Simulation summary

Calculations on CsMnSn2Cl8 [P-1] with DFT-HSE06 yield a calculated least direct gap of 1.83 eV and a calculated band gap with spin-orbit coupling of 1.81 eV.
Calculations on AgAsS2O8 [R-3] with DFT-HSE06 yield a calculated least direct gap of 5.12 eV and a calculated band gap with spin-orbit coupling of 4.88 eV.
With DFT-HSE06, we obtain for Sr2Ta2O7 [Cmc21] a calculated least direct gap of 4.49 eV, a calculated band gap with spin-orbit coupling of 4.46 eV and a calculated least direct gap with spin-orbit coupling of 4.46 eV. In the lab, Sr2Ta2O7 (Cmcm) shows a band gap of 4.5 eV.
With DFT-HSE06, we obtain for NaSm2IrO6 [P21/c] (remark: 4f levels left out) a calculated least direct gap of 1.51 eV.
With DFT-HSE06, we obtain for CsEu2I5 [P21/c] a calculated least direct gap of 3.57 eV and a calculated band gap with spin-orbit coupling of 3.24 eV.
With r²SCAN+U, we obtain for FrCoTaO2F4 [C2] a calculated least direct gap of 3.57 eV and a calculated band gap with spin-orbit coupling of 3.50 eV.
With DFT-HSE06, we obtain for Cs5GeP3 [Pnma] a calculated least direct gap of 1.74 eV and a calculated band gap with spin-orbit coupling of 1.52 eV.
Calculations on Cs3BaMn2Br9 [P-3m1] with DFT-HSE06 yield a calculated least direct gap of 4.91 eV.